Calculated properties

Q: What does DFT (LDA) give for Zr2NaKO6 (Cm) (remark: doubtful: the cell and its end members may not have kept one structure)?
A: The formation energy referenced to the C2/m phases of KZrO3 and NaZrO3 is 7.194 meV/atom.